Task: estimate the harmonic transition-state theory on optB88-vdW//rev-vdW-DF2 result for the reaction Ru(PhEt)(chd)* → Ru(cyclo[C(CH2CH2)CHCHCHCHCH])(chd)* + H* on Ru(10-15) precovered with 5.9 CO per nm² (1.69 nm² cell, PhEt: ethylbenzene, chd: 1,3-cyclohexadiene) (remark: the same calculation in rev-vdW-DF2 missed its lab check on clean surfaces' barriers; a bond is so stretched that an adsorbate may be little more than its pieces; an adsorbate's ring lies on the surface, and has nearly left its metal; may be too fast, as any rise to the separated fragments isn't counted).
Answer: log10 of the forward rate constant in s⁻¹ (200 °C) 4.0, log10 of the forward rate constant in s⁻¹ (300 °C) 5.5 and log10 of the forward rate constant in s⁻¹ (400 °C) 6.5

Task: estimate the harmonic transition-state theory on rev-vdW-DF2 result for the surface reaction CHCOH_ads → CHCO_ads + H_ads on single-crystal Rh(100) (remark: this method missed its lab check on barriers).
Answer: log10 of the forward rate constant in s⁻¹ (200 °C) 4.2, log10 of the forward rate constant in s⁻¹ (300 °C) 5.8, log10 of the forward rate constant in s⁻¹ (400 °C) 7.0, log10 of the backward rate constant in s⁻¹ (300 °C, per site at unit coverages) 4.9 and log10 of the reaction probability per collision from the gas (300 °C) 0.0

Task: estimate the harmonic transition-state theory on optB88-vdW//rev-vdW-DF2 result for the reaction H2O* + F* → HF* + OH* on Ir(211) precovered with 12.8 F per nm² (1.09 nm² cell) (remark: the same calculation in rev-vdW-DF2 missed its lab check on clean surfaces' barriers; the layer rearranges into a higher form than its reference, and a lower one may exist).
Answer: log10 of the forward rate constant in s⁻¹ (200 °C, per site at unit coverages) 7.0, log10 of the forward rate constant in s⁻¹ (300 °C, per site at unit coverages) 8.1 and log10 of the forward rate constant in s⁻¹ (400 °C, per site at unit coverages) 8.8